Calculated properties

HSE06 hybrid DFT gives NbFr₂SeICl₄ [I4mm, tetragonal] (remark: doubtful: it includes the strain energy of another functional's geometry) an energy of mixing from Fr2NbSeCl5 and Fr2NbSeI5 in the I4mm structure of -3.772 meV/atom.